Calculated properties

r2SCAN+rVV10//rev-vdW-DF2 gives SiH₃Cl* → SiH₃* + Cl* on CoSi₂(111), Si-terminated, 3.6 CO nm⁻² precoverage (surface cell area 1.12 nm²) (remark: not checked against measurements) a reaction energy at infinite separation of the adsorbed species of -0.52 eV. DFT-PBEsol predicts that polar orthorhombic (Pca21) Hf0.25Zr0.75O2 with Si on 6.25% of the cation sites (stress-free, one quasi-random Zr23Hf7Si2O64 cell) (remark: not checked against measurements; a more distorted form of the stress-free polar phase is lower; uncertain, as one strain is very soft) has a Hill bulk modulus, BH of 189 GPa and a Hill average of the shear modulus, μH of 81 GPa. rev-vdW-DF2 predicts that C(ads) on TaSi₂(10-12) (Si termination, O precoverage 5.9 nm⁻²) (surface cell area 1.53 nm²) (remark: the surface itself rearranges) has a closest C(ads)–Si(surf) contact of 1.82 angstrom and a closest C(ads)–Ta(surf) contact of 2.34 angstrom. hybrid DFT (HSE06) predicts that Ge on C's site next to interstitial H in C (space group Fd-3m) (net spin 1 μB at charge 0 and 0 μB at charge -1, in a metastable form at charge 0) (remark: the pair isn't bound at some charges; such values missed their lab check) has a reorganization energy in charge state 0, from the optimized geometry of charge state -1 of 0.14 eV, a Huang-Rhys parameter for charge state 0, from the relaxed geometry of charge state -1 of 1.9, an effective phonon energy ħΩ in charge state 0, along the 0/-1 configuration coordinate of 76 meV, a reorganization energy in charge state -1, from the optimized geometry of charge state 0 of 0.16 eV, a Huang-Rhys parameter for charge state -1, from the relaxed geometry of charge state 0 of 2.0 and an effective phonon energy ħΩ in charge state -1, along the 0/-1 configuration coordinate of 79 meV. r2SCAN+rVV10//rev-vdW-DF2 predicts that the reaction CHCCHCHCHCCH* → CHCCHCHCHCC* + H* on Rh(100) (remark: not checked against measurements) has a reaction energy at infinite separation of the adsorbed species of 0.14 eV. HISS predicts that N_O in hafnon (HfSiO₄) (μ_tot(q = +2) = 1 μB, μ_tot(q = +1) = 0 μB, q = +2 in a metastable atomic configuration) (remark: one charge is never the lowest (negative U); the same atoms are lower as another defect; the spin is unsure; such values missed their lab check) has a vertical emission energy for radiative capture of an electron by the defect in charge state +2 of 5.03 eV, an E_opt (vertical), electron photoionization to the conduction band from charge +1 of 8.18 eV and a vertical photoionisation energy for hole release from charge state +2 of 3.17 eV. DFT (r2SCAN) predicts that an O atom (bonded to 1 In and 2 Ga; 3.73 Å from the defect) at an O vacancy (charge +2; the missing O was bonded to 1 In and 2 Ga; nearest metals Ga at 2.1 Å, Ga at 2.3 Å, In at 3.2 Å, In at 3.4 Å and Ga at 3.5 Å) in amorphous oxide with a metal composition of In:Ga:Zn = 1:2:1 (remark: such values missed their lab check; a learned potential made the glass; the structure isn't a minimum in HSE06; includes a lasting rearrangement of the glass) has a ¹⁷O quadrupole coupling C_Q (eQV_zz/h) of 4.69 MHz and an EFG tensor asymmetry of 0.72. r2SCAN molecular dynamics gives the recoil ejection of SiI from the surface of Si(111), with one H on each top Si atom, then modified (H replaced by I: 5.2 per nm²) (kick along the outward normal to the group SiI as a whole, which has 3 Si-Si bonds to the surface and whose Si lies 2.45 Å below the highest atom, 1.15 nm² cell at 0 K, one trajectory after a recoil of 29.17 eV, the departing fragment being the kicked atoms with any ligands that hung on them, less any that have broken away) a rise of the leaving fragment at t = 8.77 fs of 0.53 angstrom, a rise of the leaving fragment at t = 17.8 fs of 1.05 angstrom, a rise of the leaving fragment at t = 26.93 fs of 1.56 angstrom, a rise of the leaving fragment at t = 36.19 fs of 2.06 angstrom, a rise of the leaving fragment at t = 45.59 fs of 2.56 angstrom and a rise of the leaving fragment at t = 55.16 fs of 3.05 angstrom. hybrid DFT (HSE06) gives Pd_Zr in m-ZrO₂ (total spin moment of 0 μB in the -2 charge state and 1 μB in the -3 charge state) (remark: the host also self-traps holes; such values missed their lab check) a PL FWHM (0 K, hole capture, initial charge -3) of 0.62 eV. DFT (LDA) predicts that Pca2₁ Hf₀.₅Zr₀.₅O₂ with 6.25% La on cation sites and 3.12% H on anion sites (zero stress, single Hf₁₅Zr₁₅La₂O₆₂H₂ SQS, single domain, axis 1 ∥ long axis, axis 3 ∥ P (fluorite reference)) (remark: not checked against measurements) has an e33 piezoelectric coefficient of -1.66 C/m², an e31 piezoelectric coefficient of -1.23 C/m², an e32 piezoelectric coefficient of -1.48 C/m², an e15 piezoelectric coefficient of -0.16 C/m² and an e24 piezoelectric coefficient of 0.65 C/m². r2SCAN on r2SCAN+rVV10 geometries gives one Ar atom in amorphous WO3 (at one cell's bottleneck, centred 2.71 Å from the nearest atom of the undisturbed glass, closest contact Ar to O 2.97 Å) (remark: not checked against measurements; a learned potential made the glass; its cells are open ones, with large voids; a lower path may be missing; the top is approximate, as no saddle converged) a permeation barrier (highest point on the lowest-barrier path through the glass, relative to the free gas) of 0.04 eV and a bottleneck energy of the easiest diffusion path through the glass, relative to the most stable site of 0.14 eV. CCSD(T)//ωB97X-D3(BJ) gives the gas-phase dissociative electron attachment e⁻ + Zr(allyl)Cl3 → Zr(allyl)Cl2⁻ + Cl (remark: not checked against measurements) a thermochemical onset at 0 K of 2.96 eV.